First-principles data

Compound & Symmetry & Functional & Computed widest band gap in the vicinity of the Fermi level [eV] & Computed energy gap between occupied and unoccupied states [eV] \\
\hline
Li₂MoOF₅ & Cm, no. 8 & r2SCAN+D3(BJ)-ATM & 3.129 & 1.678 \\
Si₃Ge₂Sn & Pmm2, no. 25 & HSE06 & 0.625 & 0.625 \\